Calculated properties

At the r²SCAN level, a near-interface H_i at the GaAs(110)/HfO$_{2}$ interface (1.7 Å into the amorphous HfO2 from interface 2, the lower (110) face of GaAs against HfO2, bonded to 1 O at charge +1, bonded to 1 Ga + 1 Hf at charge -1) (remark: one site in one model; its depth differs with its charge; the same calculation in HSE06 missed its lab check) shows a transition level above valence band of GaAs (+1/-1) of 0.59 eV. According to ωB97M-V/SMD//B3LYP-D4, the aqueous cleavage of the Ta-O bond of TaO(OH)2-OTaO(OH)2 (a cluster model of Ta2O5) by HF (2 further explicit waters, etchant at 1 mol/L, a path on which the metal first binds the new group) (remark: this method missed its lab check; includes the metal's uptake of water; the metal may hold too few waters; forms with a further bridge, which can be much lower, were left out) has an electronic energy of the reactant complex relative to the separated reactants of -97.0 kJ/mol, an electronic energy of the first transition state relative to the separated reactants (Ta-F forms and H transfer) of -100.8 kJ/mol, an electronic energy of the intermediate relative to the separated reactants (with the bond whole and a new group other than water on the metal) of -167.5 kJ/mol and an electronic energy of the product complex relative to the separated reactants of -115.0 kJ/mol. According to RPBE//rev-vdW-DF2, Al(Me-amd)I2 adsorbed on Al-terminated Ni2Al3(10-11) (Me-amd: N,N'-dimethylacetamidinate) (remark: the same calculation in rev-vdW-DF2 missed its lab check; an adsorbate has partly split; some starts fell apart, so it may be short-lived) has an adsorption energy (negative if bound) of -0.73 eV and a formation energy (against Al(s), CH4(g), NH3(g), HI(g) and H2(g)) of 1.49 eV. According to DD-r2SCAN, the Be-Al pair (BeSi–AlSi) in 4H-CSi in P6$_{3}$mc, no. 186 (lowest-energy configuration for each charge state) (remark: the spin is unsure; not checked against measurements) has a relaxation volume (charge 0) of 3.4 Å³, a slope of the formation energy with tensile biaxial strain in the (001) plane (charge 0) of -71 meV/%, a slope of the formation energy with tensile strain under uniaxial stress along [100] (charge 0, minimum over orientations) of -61 meV/% and a slope of the formation energy with tensile strain under uniaxial stress along [100] (charge 0, maximum over orientations) of -12 meV/%. At the HSE06 + one-dimensional multiphonon theory level, a substitutional Si impurity at the Hf site (SiHf) in HfO$_{4}$Zr in Pc, no. 7 (total magnetization (μB): 0 for q = 0, 1 for q = -1, metastable minimum for q = 0) (remark: from an extrapolated curve; such values missed their lab check badly, and real capture can be far faster) shows a direct multiphonon capture cross-section at 300 K (electron capture at charge 0) of 1.5e-18 cm², a direct multiphonon capture cross-section at 150 K (electron capture at charge 0) of 2.9e-20 cm², a direct multiphonon capture cross-section at 450 K (electron capture at charge 0) of 9.5e-18 cm², a direct multiphonon capture coefficient at 300 K (electron capture at charge 0) of 1.3e-11 cm³/s and an activation energy of the capture cross-section near 300 K (electron capture at charge 0) of 0.13 eV. At the r²SCAN level, the recoil ejection of H2O from the surface of amorphous HfO2 with 6.7 OH per nm², then modified (added HF: 6.7 per nm²) (kick to the intact H$_{2}$O along +normal (outward), no covalent anchoring, H topmost atom, cell area 1.19 nm², 0 K) (remark: a learned potential made the glass; on a coarse k-mesh that may miss the band edges) shows a computed band gap of the slab (before the kick) of 4.48 eV. At the RPBE//rev-vdW-DF2 level, the surface reaction HCl(ads) + O(ads) → OH(ads) + Cl(ads) on Si-terminated PtSi(011) (b < a < c setting) (remark: the surface itself rearranges) shows an activation barrier from the separately adsorbed reactants of 0.37 eV. According to TASK, V_O near the a-HfO$_{2}$/a-InGaZnO$_{4}$ interface (depth in a-HfO$_{2}$ = 1.1 Å, relative to interface 1) (remark: one site in one model; one charge is only metastable; the defect moves or rebonds away from this site; a lower state of another sort isn't counted; a lower structure may be missing; the same calculation in HSE06 missed its lab check) has a transition level above valence band of amorphous InGaZnO4 (+2/+1) of 5.15 eV and a transition level above valence band of amorphous InGaZnO4 (+2/0) of 4.28 eV.